Simulation summary

When Hf2Ni2Sn (P4/mbm) is calculated with DFT (PBE), the heat of formation is -0.57 eV/atom.
When Mo3S5Se (Cm) is calculated with PBE+D3(BJ) (remark: doubtful), the electron effective mass is 0.60 m₀.
Experimentally, TiO2 (P42/mnm) has a band gap of 3.0 eV (rutile, bulk). We ran HSE06 hybrid DFT on rutile (TiO2) and found that its calculated band-gap energy is 3.32 eV.
When TiMoWReS8 (Pmm2) is calculated with r2SCAN+D3(BJ), the mean atomic volume is 17.8 Å³ per atom.
When rhombohedral BiAlO3 (R3c) is calculated with MACE-MPA-0 (machine-learned potential), the mean atomic volume is 11.6 Å³ per atom.
We ran DFT-LDA on the Zr2TaC3(10-10) surface (P-3m1) (11.2-Å-thick slab) (remark: doubtful: it includes the strain energy of another functional's geometry) and found that its surface formation energy is 3.72 J m-2.
We ran DFT (PBEsol) on the (11-20) surface of hexagonal Ag2O (P-3m1) (4.6 Å film) and found that its vacuum work function is 5.22 eV.
We ran HSEsol on the Sr2FeO3Cl(100) surface (P4/nmm) (9.7-Å-thick slab) (remark: not the ground state; doubtful: differences from other cells or methods may come from unequal k-meshes, smearings or other settings) and found that its largest atomic spin magnetic moment is 3.922 μB.
When Ag4LiZn3 (Im-3m) is calculated with DFT (PBEsol) (remark: doubtful), the ΔE_mix vs. Pm-3m AgZn and Pm-3m AgLi is -34.15 meV/atom.
We ran PBE+D3(BJ) on As at the Se position (AsSe) (site 3 of 4) in Hf2ZrS2Se4 (P3m1) (on 1 of 16 sublattice sites) and found that its unit-cell edge length a is 3.678 Å, its unit-cell parameter c is 17.75 Å, its ⟨dNN⟩ (dopant site, 3-fold coordination) is 2.659 Å and its atomic volume change ΔΩ/Ω0 is -1.166 %.
We ran r2SCAN meta-GGA on the (100) surface of Ta5Nb (P2/m) (8.5 Å film) (remark: doubtful: it includes the strain energy of another functional's geometry) and found that its surface formation energy is 2.89 J m-2.
We ran DFT (PBEsol) on Na2Cd3Se4 (P-43m) and found that its mean atomic volume is 27.8 Å³ per atom.